Computed values

Within HSE06, the Ti$_3$RuZn$_2$ (101) surface (space group P4/mmm, no. 123) (8.8 Å film) is found to have a computed E$_{gap}$ of 0.00 eV.
the ScPd$_2$AgGa$_2$ (11-20) surface (space group P-3m1, no. 164) (8.8 Å film) was studied in LDA, where its mean density of states in a window of roughly ±0.2 eV centred on E$_F$ equals 0.501 states/eV per atom.
A neutral Na vacancy in CsNaMg2Sb2 (space group P4mm) (24-atom cell, from the pure elements) was studied in optB88-vdW (remark: doubtful: it includes the strain energy of another functional's geometry), where its defect formation energy equals 1.29 eV.
Ir3Al4 (space group R-3m) was studied in GGA-PBEsol, where its mean density of states in a window of roughly ±0.4 eV centred on E$_F$ equals 0.393 states/eV per atom.
the Ca$_2$RhZn$_3$ (10-10) surface (space group P6$_3$/mmc, no. 194) (4.6 Å film) was studied in HSE06 (remark: doubtful: it includes the strain energy of another functional's geometry), where its surface energy per unit area equals 0.72 J m-2.
Within r²SCAN, the Ta$_2$V$_2$CN$_3$ (11-20) surface (space group P3m1, no. 156) (6.2 Å film) is found to have a surface energy per unit area of 1.47 J m-2.
Within HSE06, the neutral carbon vacancy in Si$_5$CGe$_4$ (space group I-4, no. 82) (40-atom cell) is found to have a computed largest energy gap near the Fermi level of 0.244 eV and a computed HOMO-LUMO gap of 0.000 eV.
Cu$_{12}$Al$_3$Ge (space group Im-3m, no. 229) was studied in PET-OMAD-S (machine-learned potential), where its bulk elastic modulus equals 131 GPa.
A neutral V-on-W antisite in VWCr2 (space group P4/mmm) (32-atom cell, from the pure elements) was studied in GGA-PBEsol, where its defect formation energy equals -0.20 eV.
Si substituting for In in Ba2Zn4InGe3 (space group P-4m2) (1 in 4) was studied in MACE-MPA-0 (machine-learned potential), where its ΔE$_{sub}$ equals 0.20 eV.
A neutral Pd vacancy (next to 1 Au, 8 Pd and 3 Pt) in PtPd6Au2 (space group C2/m) (36-atom cell, from the pure elements) was studied in GGA-PBEsol, where its defect formation energy equals 1.41 eV.
Within r²SCAN, S substituting for Te in In4BiTe2 (space group I41/amd) (1 in 8) is found to have a ΔE$_{sub}$ of -0.26 eV.
Within HISS, Nd$_2$CuZn$_4$Ga$_3$ (space group P-4m2, no. 115) is found to have a computed E$_{gap}$ of 0.00 eV.
the CaRuP (101) surface (space group P4/nmm, no. 129) (10.4 Å film) was studied in HSE12, where its computed E$_{gap}$ equals 0.00 eV.
Within optB88-vdW, Cr$_2$Rh (space group Fd-3m, no. 227) is found to have a mean density of states in a window of roughly ±0.4 eV centred on E$_F$ of 0.896 states/eV per atom.
Within HSE06, an aluminum dopant on a titanium site in V$_2$Ti$_2$O$_7$ (space group C2/m, no. 12) (1 in 6) is found to have a computed largest energy gap near the Fermi level of 1.465 eV, a computed HOMO-LUMO gap of 0.233 eV, a net spin magnetisation per cell of 11 μB and a maximum local spin moment of 1.636 μB.
Within r²SCAN, a chlorine dopant on an oxygen site in BaCu$_2$O$_4$ (space group I4$_1$/a, no. 88) (1 in 16) is found to have a ΔE$_{sub}$ of 0.91 eV.
Within HSE06+D3, Y$_6$C$_3$Br$_4$Cl$_2$ (space group P-1, no. 2) is found to have a ρ of 4.537 g/cm^3, an average distance from each atom to its closest neighbor of 2.647 Å, a length of lattice vector a of 6.447 Å, a cell length b of 6.449 Å, a cell parameter along the c axis of 10.01 Å and an average distance d$_{avg}$ from Br to the 3 nearest atoms of 2.889 Å.
A bromine dopant on an iodine site (next to 2 Mg and 1 Sr) in a sheet of SrMg$_2$I$_6$ (1 in 18) was studied in HSE12s, where its computed largest energy gap near the Fermi level equals 4.574 eV and its computed HOMO-LUMO gap equals 4.574 eV.
The neutral calcium vacancy in CaRhZn (space group C2/m, no. 12) (36-atom cell) was studied in vdW-DF-cx, where its mean density of states in a window of roughly ±0.4 eV centred on E$_F$ equals 0.553 states/eV per atom.
Within GGA-PBEsol, a neutral Pd-on-Ni antisite (next to 3 Co and 9 Ni) in Co2PdNi6 (space group C2/m) (36-atom cell) is found to have a mean density of states in a window of roughly ±0.4 eV centred on E$_F$ of 1.276 states/eV per atom, an electron spin polarization in an energy window around E$_F$ of -66.79 %, a net spin magnetisation per cell of 30.16 μB and a maximum local spin moment of 1.810 μB.
the ordered YAs$_{0.5}$Sb$_{0.5}$ (11-20) surface (space group P6$_3$/mmc, no. 194) (10.4 Å film) was studied in HSEsol (remark: doubtful: this k-mesh is coarse for a metal), where its E$_{vac}$ − E$_F$ equals 4.03 eV.
Sc$_2$AlNbO$_7$ (space group Cm, no. 8) was studied in SevenNet-l3i5 (machine-learned potential), where its volume per atom equals 13.5 Å³ per atom.
Within r²SCAN, Ca$_6$AuZn$_5$ (space group Cmmm, no. 65) is found to have a volume per atom of 24.2 Å³ per atom.